rhombohedral TiVC(11-20) slab (space group R3m, #160), slab thickness = 7.5 Å / r2SCAN / density of states within about 0.2 eV of the Fermi level: 0.855 states/eV per atom
rhombohedral Ag4Sn2Se5(10-11) slab (space group R-3m, #166), slab thickness = 3.6 Å / HSE06 / density of states within about 0.2 eV of the Fermi level: 0.482 states/eV per atom
wurtzite MnTe(11-20) slab, slab thickness = 8.9 Å / PBEsol (remark: not the ground state; doubtful) / density of states within about 0.2 eV of the Fermi level: 0.431 states/eV per atom
trigonal Rh3NiAl6(11-20) slab (space group P3m1, #156), slab thickness = 6.2 Å / HSE06 / density of states within about 0.2 eV of the Fermi level: 0.440 states/eV per atom
tetragonal FeIrPt6 (space group I4/mmm, #139) / PBEsol / density of states within about 0.2 eV of the Fermi level: 0.860 states/eV per atom / spin polarisation near the Fermi level: 7.66 % / shear modulus (Hill average): 108.3 GPa / Young's modulus (Hill average): 288.2 GPa / elastic constant C11: 396.1 GPa / elastic constant C12: 240.6 GPa
orthorhombic CoCuInBi(010) slab (space group Pmc2_1, #26), slab thickness = 16.4 Å / HSE06 / density of states within about 0.2 eV of the Fermi level: 0.468 states/eV per atom
L10 FeNi (space group P4/mmm), (110) surface, 3.5 Å film / PBEsol / density of states within about 0.2 eV of the Fermi level: 0.992 states/eV per atom / spin polarisation near the Fermi level: -63.65 % / largest spin moment on one atom: 2.839 μB
orthorhombic ScHf3Pt2(110) slab (space group Pmc2_1, #26), slab thickness = 7.9 Å / r2SCAN+SOC / density of states within about 0.2 eV of the Fermi level: 0.797 states/eV per atom
GeSiCSn (space group Pmm2), (100) surface, 16.2 Å film / r2SCAN+SOC / density of states within about 0.2 eV of the Fermi level: 0.115 states/eV per atom
AlB2-type MgB2 / optB86b-vdW / density of states within about 0.2 eV of the Fermi level: 0.234 states/eV per atom / mean Fermi velocity: 8.282 10⁵ m/s
trigonal Sc2Ni6Si(0001) slab (space group P-3m1, #164), slab thickness = 15.9 Å / HSE06 / density of states within about 0.2 eV of the Fermi level: 0.253 states/eV per atom
orthorhombic EuCoO3(100) slab (space group Pnma, #62), slab thickness = 10.6 Å / r2SCAN / density of states within about 0.2 eV of the Fermi level: 0.611 states/eV per atom / spin polarisation near the Fermi level: 71.74 % / largest spin moment on one atom: 6.259 μB